Computed values

| Compound | Space group | System | Method | Result |
|---|---|---|---|---|
| K₂Cd₃SnP₄ | Cm | 119Sn Mössbauer spectrum | r2SCAN+rVV10 | Sn IS vs. CaSnO₃ or SnO₂ 1.69 mm/s; Sn quadrupole splitting 0.63 mm/s; main component V_zz of the EFG tensor at Sn -7.05 ×10²¹ V/m²; asymmetry parameter of the electric field gradient at Sn 0.71 |
| Pd₃Cu₃Au₂ | Pmmm | - | r2SCAN meta-GGA | imaginary part of the interband dielectric function at 3 eV 10; imaginary part of the interband dielectric function at 5 eV 5.1 |
| KLi₃Pa₂Se₆ | C2/m | - | r2SCAN+rVV10 | barycentre of the filled part of the Se 4p band referenced to the valence band edge E_v -2.95 eV |
| SrMo₂O₄(AsO₄)₂ | P2₁/c | - | r2SCAN meta-GGA | G-modulus 33.3 GPa; E-modulus 84.3 GPa; lateral contraction ratio ν 0.27; density 4.33 g/cm³; bulk modulus B 55.1 GPa; Ranganathan–Ostoja-Starzewski anisotropy index 1.1 |